Computed values

a regular Si-O bond near the interface of HfSiO4 on Si(001) (0.1 Å into the Si from interface 1, the upper (001) face of Si against HfSiO4, total charge 0, reaction: Si-O + HF → Si-F + H-O) was studied in RPBE + transition-state theory with a kT/h prefactor (remark: one path at one site in one model; no saddle lies above both ends; not checked against measurements), where its common logarithm of the forward rate coefficient in s⁻¹, with zero-point correction, at 125 °C equals -8.7 and its common logarithm of the forward rate coefficient in s⁻¹, with zero-point correction, at 400 °C equals 0.3. a regular carbon-carbon bond close to the polar-face 4H-SiC/SiO2 interface in model 4 (1.1 Å into the 4H-SiC from interface 1, the Si face, (0001), of 4H-SiC against SiO2, total charge 0, reaction: C-C + H2O → C-OH + H-C) was studied in HISS + transition-state theory with a kT/h prefactor (remark: one path at one site in one model; not checked against measurements), where its common logarithm of the forward rate coefficient in s⁻¹, with zero-point correction, at 125 °C equals -30.4, its common logarithm of the forward rate coefficient in s⁻¹, with zero-point correction, at 400 °C equals -12.5, its log10 of the reverse-reaction rate per second with zero-point vibrational energy correction, 125 °C equals -17.7 and its log10 of the reverse-reaction rate per second with zero-point vibrational energy correction, 400 °C equals -4.9. Within RPBE + transition-state theory with a kT/h prefactor, C dangling bond with three C back-bonds near the SiO2-on-diamond(111) interface (0.7 Å into the diamond from interface 2, total charge 0, reaction: C• + H2 → C-H + H) (remark: one path at one site in one model; not checked against measurements) is found to have a common logarithm of the forward rate coefficient in s⁻¹, with zero-point correction, at 125 °C of 7.7, a common logarithm of the forward rate coefficient in s⁻¹, with zero-point correction, at 400 °C of 10.1, a log10 of the reverse-reaction rate per second with zero-point vibrational energy correction, 125 °C of 9.0 and a log10 of the reverse-reaction rate per second with zero-point vibrational energy correction, 400 °C of 10.8. Within HISS + transition-state theory with a kT/h prefactor, a Si dangling bond (two O neighbors and one Si neighbor) near the interface between SiO2 and Si0.75Ge0.25(110) pseudomorphically strained to Si (1.4 Å into the amorphous SiO2 from interface 1, total charge 0, reaction: Si-H + HCl → Si-Cl + H2) (remark: one path at one site in one model; not checked against measurements) is found to have a common logarithm of the forward rate coefficient in s⁻¹, with zero-point correction, at 125 °C of -4.9 and a common logarithm of the forward rate coefficient in s⁻¹, with zero-point correction, at 400 °C of 2.6. a near-interface Ga dangling bond with three N back-bonds at SiO2 on both polar faces of Al0.25Ga0.75N (0.6 Å into the Al0.25Ga0.75N from interface 1, the metal face, (0001), of Al0.25Ga0.75N against SiO2, total charge 0, reaction: among the atoms of Ga• + H2O, a step that breaks Ga-O and O-H and forms Al-O, Ga-H, Ga-O and Ga-O) was studied in HISS + transition-state theory with a kT/h prefactor (remark: one path at one site in one model; a more direct path may be much lower; an end point may not be fully relaxed; may include a change elsewhere in the stack; more than one step, with one saddle converged; the reactants have a lower arrangement; no saddle lies above both ends; not checked against measurements), where its common logarithm of the forward rate coefficient in s⁻¹, with zero-point correction, at 125 °C equals -9.3 and its common logarithm of the forward rate coefficient in s⁻¹, with zero-point correction, at 400 °C equals 0.0. a near-interface Si dangling bond with three Si back-bonds at HfO2/Si(001) (0.6 Å into the Si from interface 1, the upper (001) face of Si against HfO2, total charge 0, reaction: Si-H → bare Si + H on a nearby anion) was studied in HSE06 + transition-state theory with a kT/h prefactor (remark: one path at one site in one model; this method missed its lab check), where its common logarithm of the forward rate coefficient in s⁻¹, with zero-point correction, at 125 °C equals 1.8 and its common logarithm of the forward rate coefficient in s⁻¹, with zero-point correction, at 400 °C equals 6.5. O-vacancy defect near the interface between SiO2 and Si(110) (2.6 Å into the amorphous SiO2 from interface 1, total charge 0, reaction: Si-Si + a free H atom → Si• + H-Si, or a bridge of H) was studied in HSE06 + transition-state theory with a kT/h prefactor (remark: one path at one site in one model; not checked against measurements), where its common logarithm of the forward rate coefficient in s⁻¹, with zero-point correction, at 125 °C equals -6.7, its common logarithm of the forward rate coefficient in s⁻¹, with zero-point correction, at 400 °C equals 1.6, its log10 of the reverse-reaction rate per second with zero-point vibrational energy correction, 125 °C equals -18.9 and its log10 of the reverse-reaction rate per second with zero-point vibrational energy correction, 400 °C equals -5.7. a Si dangling bond (backed by two Si and one Ge) near the interface of HfO2/SiO2 on Si0.5Ge0.5(001) strained to Si (0.5 Å into the Si0.5Ge0.5 from interface 1, the upper (001) face of Si0.5Ge0.5 against SiO2, total charge 0, reaction: Si-H → bare Si + H in a nearby bond) was studied in HSE06 + transition-state theory with a kT/h prefactor (remark: one path at one site in one model; this method missed its lab check), where its common logarithm of the forward rate coefficient in s⁻¹, with zero-point correction, at 125 °C equals -18.3 and its common logarithm of the forward rate coefficient in s⁻¹, with zero-point correction, at 400 °C equals -5.3. Within LC-ωPBE + transition-state theory with a kT/h prefactor, an In dangling bond (backed by two P and one O) near the interface of Al2O3 on In-terminated InP(001) (0.5 Å into the InP from interface 1, the upper cation-terminated (001) face of InP against Al2O3, total charge 0, reaction: In• + HCl → In-Cl + H) (remark: one path at one site in one model; the released atom ends up bonded, not free; a higher saddle may be missing; not checked against measurements) is found to have a common logarithm of the forward rate coefficient in s⁻¹, with zero-point correction, at 125 °C of 0.3 and a common logarithm of the forward rate coefficient in s⁻¹, with zero-point correction, at 400 °C of 5.7. an O vacancy near the interface of Al2O3 on cation-terminated In0.5Ga0.5As(001) (1.0 Å into the amorphous Al2O3 from interface 1, the upper cation-terminated (001) face of In0.5Ga0.5As against Al2O3, total charge +2, reaction: H in the O vacancy + H on a nearby anion → the vacancy + H2) was studied in r2SCAN + transition-state theory with a kT/h prefactor (remark: one path at one site in one model; not checked against measurements), where its common logarithm of the forward rate coefficient in s⁻¹, with zero-point correction, at 125 °C equals 6.7, its common logarithm of the forward rate coefficient in s⁻¹, with zero-point correction, at 400 °C equals 9.5, its log10 of the reverse-reaction rate per second with zero-point vibrational energy correction, 125 °C equals 9.2 and its log10 of the reverse-reaction rate per second with zero-point vibrational energy correction, 400 °C equals 10.9. a Si dangling bond (backed by three Si) near the interface of Al2O3 on Si(001) (0.5 Å into the Si from interface 2, the lower (001) face of Si against Al2O3, total charge 0, reaction: Si-H + H′2 → Si-H′ + HH′) was studied in HISS + transition-state theory with a kT/h prefactor (remark: one path at one site in one model; the same calculation in HSE06 missed its lab check), where its common logarithm of the forward rate coefficient in s⁻¹, with zero-point correction, at 125 °C equals -21.8, its common logarithm of the forward rate coefficient in s⁻¹, with zero-point correction, at 400 °C equals -7.4, its log10 of the reverse-reaction rate per second with zero-point vibrational energy correction, 125 °C equals -20.5 and its log10 of the reverse-reaction rate per second with zero-point vibrational energy correction, 400 °C equals -6.6. Within HSE06 + transition-state theory with a kT/h prefactor, an O dangling bond, one Si back-bond, near the interface of SiO2 on Si0.5Ge0.5(001) held at the Si lattice parameter (5.3 Å into the amorphous SiO2 from interface 1, total charge 0, reaction: O-H + H′2 → O-H′ + HH′) (remark: one path at one site in one model; the reactants have a lower arrangement; this method missed its lab check) is found to have a common logarithm of the forward rate coefficient in s⁻¹, with zero-point correction, at 125 °C of -21.8 and a common logarithm of the forward rate coefficient in s⁻¹, with zero-point correction, at 400 °C of -7.4.